DFT results

* CuTeBiSe [R3m]: mBEEF formation energy -0.06 eV/atom
* AgCNTe [Pnnm, #58]: PBEsol formation energy 0.43 eV/atom
* Ni3C [P6_322, #182]: OFR2 (remark: doubtful: it includes the strain energy of another functional's geometry) formation energy 0.01 eV/atom; vs experiment: Ni3C (R-3c): formation enthalpy 9 kcal/mol, or 0.098 eV/atom (298 K)
* C4HAs5 [P2_1/c, #14]: r2SCAN+D3(BJ) formation energy 0.46 eV/atom
* CaAgZnSi2 [I-4m2]: PBEsol formation energy -0.36 eV/atom
* LaAgPb2Al [I-4m2, #119]: PBEsol+D3 formation energy -0.24 eV/atom
* Pt3Cu5 [I-4m2, #119]: LDA (remark: doubtful: it includes the strain energy of another functional's geometry) formation energy -0.09 eV/atom
* Cd3STe2 [Imm2, #44]: PBEsol formation energy -0.44 eV/atom
* Au2Cu3 [I4/mmm, #139]: PBEsol formation energy -0.04 eV/atom
* PdTe2O6F2 [P-3, #147]: rev-vdW-DF2 formation energy -0.91 eV/atom
* TiTa2SnSe8 [P2/m, #10]: BEEF-vdW (remark: doubtful: it includes the strain energy of another functional's geometry) formation energy -0.71 eV/atom
* CoAgCuAl5 [P3m1, #156]: HSE06 (remark: doubtful: it includes the strain energy of another functional's geometry) formation energy -0.11 eV/atom
* ordered InP0.375Sb0.625 [Cm, #8], ordering with Cm symmetry, 42% of pairs unlike: PET-OMat-S (machine-learned potential) formation energy -0.13 eV/atom
* ZrTaNi4Te6 [Pm, #6]: optB88-vdW (remark: doubtful: it includes the strain energy of another functional's geometry) formation energy -0.34 eV/atom
* V3Ta2Al [P4/mmm, #123]: HSE06 formation energy -0.09 eV/atom
* ordered Hf0.25Ti0.75O2 [Immm, #71]: HSE06 formation energy -3.27 eV/atom
* Cs2AgAuCl5F [Fmm2, #42]: PET-MAD-S 1.6+D3(BJ) (machine-learned potential) formation energy -1.47 eV/atom
* Ca2AlBiO6 [I4/m, #87]: SevenNet-0 (machine-learned potential) formation energy -2.25 eV/atom
* Ti4Mo5Al [P4/mmm, #123]: PET-OMat-S (machine-learned potential) formation energy -0.05 eV/atom
* TiNiGe [P-62m, #189]: TM (remark: doubtful: it includes the strain energy of another functional's geometry) formation energy -0.75 eV/atom
* MnB2 [P6/mmm, #191]: r2SCAN (remark: doubtful: it includes the strain energy of another functional's geometry) formation energy -0.32 eV/atom; vs experiment: formation enthalpy -94.2 kJ/mol (298 K)
* NaPtO6I [P312, #149]: PBEsol formation energy -0.84 eV/atom
* Pt7Co [Fm-3m, #225]: mBEEF (remark: doubtful: it includes the strain energy of another functional's geometry) formation energy -0.06 eV/atom
* Ga6PAs2Sb3 [P1, #1]: rMS-RPBEl (remark: doubtful: it includes the strain energy of another functional's geometry) formation energy -0.20 eV/atom
* Ni7Au2 [P-62m, #189]: PBEsol formation energy 0.18 eV/atom
* BaMgPF [P4/nmm, #129]: SCAN+rVV10 formation energy -2.33 eV/atom
* Hf2N2Se [Immm, #71]: SevenNet-0+D3(BJ) (machine-learned potential) formation energy -1.72 eV/atom
* Mg2ZnO3 [P2_1/m, #11]: r2SCAN+rVV10 formation energy -2.55 eV/atom
* WCo [Pmma, #51]: BLYP formation energy 0.05 eV/atom
* BaLi2Si [P63/mmc]: TM (remark: doubtful: it includes the strain energy of another functional's geometry) formation energy -0.27 eV/atom
* Ga5Sb2AsSe3 [Pmm2, #25]: LDA (remark: doubtful: it includes the strain energy of another functional's geometry) formation energy -0.31 eV/atom
* ordered Cd0.75Mg0.25S0.5Te0.5 [Pm, #6]: HSE06 formation energy -0.75 eV/atom